According to DFT-r2SCAN, the Mössbauer hyperfine parameters of 193Ir in V2Rh5Ir in Amm2, No. 38 has a chemical isomer shift of Ir relative to iridium metal of 1.19 mm/s.

At the DFT-r2SCAN level, the Mössbauer hyperfine parameters of 193Ir in K3LuIr2O9 in P63/mmc, No. 194 shows a chemical isomer shift of Ir relative to iridium metal of 0.83 mm/s.

According to DFT-r2SCAN, the Mössbauer hyperfine parameters of 193Ir in LaIr2Al5 in Immm, No. 71 has a chemical isomer shift of Ir relative to iridium metal of 1.26 mm/s.

According to DFT-r2SCAN, the Mössbauer hyperfine parameters of 193Ir in FeRhIrPd in P4mm, No. 99 has a chemical isomer shift of Ir relative to iridium metal of 0.65 mm/s.

At the DFT-r2SCAN level, the Mössbauer hyperfine parameters of 193Ir in LaIrPtAl5 in Imm2, No. 44 shows a chemical isomer shift of Ir relative to iridium metal of 1.16 mm/s.

At the DFT-r2SCAN level, the Mössbauer hyperfine parameters of 193Ir in Ac2AuIrO8 in P-1, No. 2 shows a chemical isomer shift of Ir relative to iridium metal of 1.30 mm/s.

According to DFT-r2SCAN, the Mössbauer hyperfine parameters of 193Ir in PdIrO4 in I41md, No. 109 has a chemical isomer shift of Ir relative to iridium metal of -0.51 mm/s.

At the DFT-r2SCAN level, the Mössbauer hyperfine parameters of 193Ir in Li2AgIrF8 in Cmmm, No. 65 shows a chemical isomer shift of Ir relative to iridium metal of -1.50 mm/s.

According to DFT-r2SCAN, the Mössbauer hyperfine parameters of 193Ir in La2IrPt3Si4 in P-4m2, No. 115 has a chemical isomer shift of Ir relative to iridium metal of -0.21 mm/s.

According to DFT-r2SCAN, the Mössbauer hyperfine parameters of 193Ir in LiZr3Ir4 in I4/mmm, No. 139 has a chemical isomer shift of Ir relative to iridium metal of 1.26 mm/s.

According to DFT-r2SCAN, the Mössbauer hyperfine parameters of 193Ir in SrIrCuGa in R3m, No. 160 has a chemical isomer shift of Ir relative to iridium metal of 0.70 mm/s.

According to DFT-r2SCAN, the Mössbauer hyperfine parameters of 193Ir in double perovskite Eu2MgIrO6 has a chemical isomer shift of Ir relative to iridium metal of -0.45 mm/s.

According to DFT-r2SCAN, the Mössbauer hyperfine parameters of 193Ir in Sc4IrAg3 in R-3m, No. 166 has a chemical isomer shift of Ir relative to iridium metal of 2.01 mm/s.

According to DFT-r2SCAN, the 193Ir Mössbauer spectrum of Sc4Ir2Pt in R-3m has a chemical isomer shift of Ir relative to iridium metal of 2.33 mm/s.

According to DFT-r2SCAN, the Mössbauer hyperfine parameters of 193Ir in double perovskite Sr2FeIrO6 in C2/m, No. 12 has a chemical isomer shift of Ir relative to iridium metal of -0.06 mm/s.

According to DFT-r2SCAN, the Mössbauer hyperfine parameters of 193Ir in CrCoIr2 in Cmcm, No. 63 has a chemical isomer shift of Ir relative to iridium metal of 0.79 mm/s.

According to DFT-r2SCAN, the 193Ir Mössbauer spectrum of MgPdIr2O6 in Cmmm has a chemical isomer shift of Ir relative to iridium metal of -0.87 mm/s.

At the DFT-r2SCAN level, the 193Ir Mössbauer spectrum of IrPd2Ga2 in Cmmm shows a chemical isomer shift of Ir relative to iridium metal of -1.13 mm/s.

At the DFT-r2SCAN level, the Mössbauer hyperfine parameters of 193Ir in Hf2Ir in Fd-3m, No. 227 shows a chemical isomer shift of Ir relative to iridium metal of 1.92 mm/s.

At the DFT-r2SCAN level, the Mössbauer hyperfine parameters of 193Ir in TiIrSi in P-62m, No. 189 shows a chemical isomer shift of Ir relative to iridium metal of 0.44 mm/s.

At the DFT-r2SCAN level, the 193Ir Mössbauer spectrum of LaIrSn2 in Cmcm shows a chemical isomer shift of Ir relative to iridium metal of -0.37 mm/s.

According to DFT-r2SCAN, the 193Ir Mössbauer spectrum of Zr5IrZn4 in P4/mmm has a chemical isomer shift of Ir relative to iridium metal of 1.76 mm/s.

According to DFT-r2SCAN, the Mössbauer hyperfine parameters of 193Ir in Rh2IrZn in Cm, No. 8 has a chemical isomer shift of Ir relative to iridium metal of 0.49 mm/s.

At the DFT-r2SCAN level, the 193Ir Mössbauer spectrum of CmRhIr in Imma shows a chemical isomer shift of Ir relative to iridium metal of 1.29 mm/s.